Calculated properties

Bi1 Li6 Sb1 (space group C2/m) by GGA-PBEsol => mean distance from Bi to its 11 nearest neighbours 2.917 Å, mean distance from Sb to its 11 nearest neighbours 2.888 Å
Bi3 K6 Na6 Sb1 (space group Cm) by GGA-PBEsol => mean distance from Bi to its 11 nearest neighbours 3.549 Å, mean distance from Sb to its 11 nearest neighbours 3.521 Å